formula  symmetry  case  theory  remark  result
ordered Si0.5Ge0.25Sn0.25  Pmm2, #25  +1% axial strain in the [001] direction  GFN1-xTB (tight binding)  -  E_strain 0.414 meV atom⁻¹; tension-positive uniaxial stress 0.557 GPa
BiCl3  P-31m  -  PBE+D3(BJ)  -  static dielectric constant ε0 11.2
Sn3Ge3Si2  P3m1  -  PET-OMat-S (machine-learned potential)  -  atomic volume 27.3 A^3/atom
A15 Mo3Al  Pm-3n, #223  (001) in-plane biaxial strain of -2.4%  GGA-PBEsol  -  atomic volume 14.4 A^3/atom
Ag3BO3  R32  +1.2% uniaxial strain along [0001]  LDA  doubtful: the average over energy may be far from the value at the Fermi level itself, and can even change the other way  density of electronic states g(E) within roughly 0.2 eV on either side of the Fermi level 0.235 states/eV per atom
K2SrH2Br2  P4/mmm, #123  -  PBE+D3  -  me* 0.72 m0
TlBiI4  Cmmm, #65  -  GGA-PBE  -  hole effective mass (harmonic mean over directions) 0.419 m0
ordered TiSe0.5S0.5  Pmc2_1, #26  -  r²SCAN  -  density of electronic states g(E) within roughly 0.2 eV on either side of the Fermi level 0.470 states/eV per atom